Simulation summary

crystal & system & method & remark & result \\
\hline
rock-salt magnesium oxide & Na$_{Mg}$–N$_{O}$, charge +4, Cs symmetry, local vibrational mode: the 3rd highest of 3 & r2SCAN & its lab check passed, but had no case like this & change in harmonic vibrational frequency on ¹⁵N labelling of the ¹⁴N atom of the defect -13.9 1/cm \\
product complex of the gas-phase protolysis Rh(acac)(cod) + HN(CH3)2 → Rh(N(CH3)2)(cod) + Hacac & singlet; Hacac: acetylacetone (enol), acac: acetylacetonate, cod: 1,5-cyclooctadiene & ωB97X-D3(BJ) & - & separation of the hydrogen and oxygen atoms between which the reaction forms a bond 1.00 Å; MBO of the H–O bond that forms in the reaction 0.89 \\